First-principles data

formula; system; method; remark; energy relative to the bulk β (C2/m) phase and free H2O at 0 K [meV per cation]; energy of the crystal that it was cut from relative to the bulk β (C2/m) phase [meV per cation]
unsupported (11-20) slab of corundum-type α-Ga2O3 (space group R-3c) containing 6 cation layers; top and bottom surfaces each with 2 H2O added per 39 Å², Miller indices of the 5.0 × 5.0 × 13.4 Å cell; one-shot HSE06 on r2SCAN+rVV10 orbitals and geometries; not checked against measurements; 128.6; 72.4